DFT results

Crystal; System; Theory; Remark; Reaction energy of the ligand's uptake [eV]
F-covered monoclinic ZrO2(-111), 18.0 F atoms/nm²; "reaction Zr(NMe2)* + F* + HNMe2(g) → Zr(NMe2)2* + HF(g) at a top Zr atom (originally bonded to 6 F; already out on the surface, 6.4 Å from its lattice site), 1.33 nm² cell of a rebuilt version of the surface"; RPBE//r2SCAN+rVV10; "not checked against measurements; includes a rearrangement of the surface; the surface has many rebuilt forms, and lower ones may exist; the surface is metastable, as it has a lower form"; 1.37